amorphous InGaZnO$_4$ generated with a cooling rate of 3 K/ps, In atom (bonded to 5 O; 3.83 Å from the defect) at interstitial H (charge -1; as H on metal; nearest metals In at 1.7 Å, Zn at 2.5 Å, Ga at 2.7 Å, Ga at 2.7 Å and Ga at 3.6 Å); r²SCAN (remark: such values missed their lab check, which had only other elements; a learned potential made the glass; usually not the lowest form at this charge; includes a lasting rearrangement of the glass); ¹¹⁵In quadrupole coupling C_Q (eQV_zz/h) 357 MHz; asymmetry parameter η of the electric field gradient tensor 0.85